DFT results

Within r2SCAN+rVV10, Co3Si (0001) in P6_3/mmc (7.8 Å thick layer) is found to have an E_vac − EF of 5.01 eV. Within HSE06@PBE, a (0001) film of CdSnO3 (thickness ≈ 15 Å, indices referred to the ordered cell, Mg substituted for the outermost Cd) is found to have an IP of 7.35 eV. Within PBEsol, a neutral vacant S site (Va_S) in Hg4SeS3 in P-43m (supercell of 32 atoms) is found to have a calculated largest energy gap near the Fermi level of 0.464 eV and a calculated E_LUMO − E_HOMO of 0.464 eV. Ga2AlP2Sb in Imm2 (subjected to -2.25% equibiaxial strain parallel to (001), a {001} plane of the underlying tetragonal lattice) was studied in PBE, where its calculated largest energy gap near the Fermi level equals 0.817 eV and its calculated E_LUMO − E_HOMO equals 0.817 eV. Cl substituting for Se in Li3PSeS3 in Cm (1 in 8) was studied in HSE06 (remark: doubtful), where its calculated largest energy gap near the Fermi level equals 1.774 eV. Within PBEsol, Ti5NbN6 (100) in C2/m (6.4 Å thick layer) is found to have an E_vac − EF of 3.03 eV. A neutral vacant Fe site (Va_Fe) in FePt2Ni in P4/mmm (supercell of 32 atoms) was studied in r2SCAN, where its near-Fermi-level density of states (DOS, window half-width ≈ 0.4 eV) equals 0.551 states/eV per atom, its spin polarization near the Fermi level equals -42.42 %, its total magnetization of the cell equals 36.97 μ_B and its maximum local spin moment equals 3.480 μ_B. Within PBE, neutral antisite La on the Al sublattice (La_Al) in MgLaAuAl in F-43m (supercell of 32 atoms) is found to have a near-Fermi-level density of states (DOS, window half-width ≈ 0.4 eV) of 0.512 states/eV per atom.